Calculated properties

formula, system, theory, remark, result
clean Cu(111) surface, "O atom (bonded to 3 Cu of the surface) of reacted O3 (split into O2 (on Cu) and O (on Cu)), adsorbed at an areal density of 1.14/nm²", PBEsol ΔSCF on r2SCAN+rVV10 geometries, not checked against measurements; other products may be lower, "change in O 1s binding energy from that of O bonded to O in O3 vapour, after adding the surface's pre-adsorption work function -7.84 eV"
vapor-phase conversion of ScCl3 to Sc(CH3CH(CH3)O)Cl2 by protonolysis with CH3CH(CH3)OH (byproduct HCl), -, collision-limit rate theory on ωB97M-V//ωB97X-D3(BJ), "this method missed its lab check on rates; no saddle was found, and the real rate may be far lower; the pair may be trapped as a complex", "log10 P_rxn per collision (upper limit, 100 °C, high-P limit) -1.8; log10 P_rxn per collision (upper limit, 200 °C, high-P limit) -1.7; log10 P_rxn per collision (upper limit, 300 °C, high-P limit) -1.6; log10 P_rxn per collision (upper limit, 400 °C, high-P limit) -1.5"